Mg$_{2}$ZnTe$_{3}$ (Cc, No. 9) | r²SCAN | electronic contribution to the dielectric constant from r2SCAN 5.76
Li6Be2O5 (P-1) | r²SCAN | electronic contribution to the dielectric constant from r2SCAN 2.60
CaTh$_{4}$(AsO$_{4}$)$_{6}$ (C2, No. 5) | r²SCAN | electronic contribution to the dielectric constant from r2SCAN 3.74
RbKAgSeCl (P4/nmm, No. 129) | r²SCAN | electronic contribution to the dielectric constant from r2SCAN 3.90
CaAl$_{3}$SiN$_{5}$ (P2$_{1}$, No. 4) | r²SCAN | electronic contribution to the dielectric constant from r2SCAN 4.38
Zn2Sb(BO3)3 (C2/c) | r²SCAN | electronic contribution to the dielectric constant from r2SCAN 3.54
kotoite-type Cd$_{3}$(BO$_{3}$)$_{2}$ | r²SCAN | electronic contribution to the dielectric constant from r2SCAN 3.51
Tl$_{2}$SiO$_{5}$ (C2/c, No. 15) | r²SCAN | electronic contribution to the dielectric constant from r2SCAN 4.78